Simulation summary

At the rev-vdW-DF2 level, TaVGa2 (Amm2) ((001) in-plane biaxial strain of +1.6%) shows a calculated electronic band gap of 0.00 eV. At the MN12-SX level, Ga2TeS (R3m) shows a calculated electronic band gap of 1.40 eV. According to SCAN+rVV10, anti-ThCr2Si2-type Gd2BiO2 ((001) in-plane biaxial strain of +1%) has a calculated electronic band gap of 0.00 eV. At the DD-PBE0 level, Si9Ge3N16 (P1) shows a calculated electronic band gap of 6.20 eV. Experiment gives TaSi2 (P6222) a band gap of 0 eV (a metal, no gap). At the HISS level, TaSi2 (Fddd) shows a calculated electronic band gap of 0.00 eV. According to HSE06, CsVOBrCl3 (P1) ((100) in-plane biaxial strain of +1%) has a calculated electronic band gap of 2.22 eV. According to HSE06, SrAl2C2 (P-3m1) has a calculated electronic band gap of 1.13 eV. According to HSE06, YSc4AlN6 (Pmmm) has a calculated electronic band gap of 1.16 eV. At the HSEsol level, CdGaAlSSe3 (P1) shows a calculated electronic band gap of 2.85 eV. According to GW (G0W0@HSE06), KBa2SbO5 (Immm) has a calculated electronic band gap of 4.91 eV. At the HSE06 level, AlB2N3 (Imm2) ((010)-plane biaxial strain: +2%, cell clamped out of plane) shows a calculated electronic band gap of 4.56 eV. According to HSE06, ZnSbAs (P3m1) (on the lattice of HgSbAs) has a calculated electronic band gap of 0.00 eV. At the r2SCAN level, TaSi4C5 (P3m1) shows a calculated electronic band gap of 0.00 eV. At the PBE0 level, CdBeZn2O4 (I-42m) shows a calculated electronic band gap of 3.42 eV. In the lab, LiF (NaCl structure, Fm-3m) shows a band gap of 13.6 eV. At the HSE06 level, LiF (I4/mmm) shows a calculated electronic band gap of 9.31 eV. At the HSE06 level, LiTaIrAl (F-43m) shows a calculated electronic band gap of 1.06 eV. At the WC level, LuTaN2 (P63/mmc) shows a calculated electronic band gap of 0.00 eV. According to B1WC, Cd3Zn3SeTe5 (P3m1) (P = 1.5 GPa) has a calculated electronic band gap of 1.19 eV. According to PBEsol, IrAgCu2Al4 (Cmm2) (on the lattice of IrCoCu2Al4) has a calculated electronic band gap of 0.00 eV. At the r2SCAN level, Cu2CrS4 (I-42m) (P = 2 GPa) shows a calculated electronic band gap of 0.42 eV. At the PBEsol+SOC level, BaVNiAs2 (I-4m2) (in the unit cell of BaVNiP2) shows a calculated electronic band gap of 0.00 eV. According to HSE06, Cs2NaGaCl6 (Fm-3m) has a calculated electronic band gap of 4.26 eV. According to r2SCAN+D3(BJ), TiIrRhCu (Pmmm) has a calculated electronic band gap of 0.00 eV. At the HSE06 level, BaSrCa2Si2 (Pmn21) shows a calculated electronic band gap of 0.77 eV.